Computed values

At the rev-vdW-DF2 level, the cyclic adsorbate cyclo[CH$_{2}$CH$_{2}$CHCHCH$_{2}$CHCHCH] on a Rh(211) slab (remark: this method missed its lab check) shows a formation energy relative to CH$_{4}$(g) and H$_{2}$(g) of 5.61 eV. At the ωB97M-V//ωB97X-D3(BJ) level, the gas-phase dissociative electron attachment e⁻ + SiCl2(OiPr) → SiCl2⁻ + OiPr (remark: not checked against measurements) shows a thermochemical onset at 0 K of 1.87 eV.